DFT results

(0001) face of wurtzite-structure ZnO after hydroxylation, carrying 5.6 OH bridges per nm², surface Zn atom (bonded to 5 O; 1.1 Å below the adsorbate-free surface's top heavy atom) beside intact adsorbed N2H4, coverage 0.92 per nm² | r²SCAN ΔSCF on r²SCAN+rVV10 geometries (remark: the slab has an unscreened polarization field; the slab's own field lowers the top's lines by roughly 0.2 eV against the substrate's; its calibration, in a metal, may not carry over; a bond of the surface opens) | Zn 2p3/2 binding energy (referenced to the vacuum level of the adsorbate-free surface, calibrated to one measured line): 1024.21 eV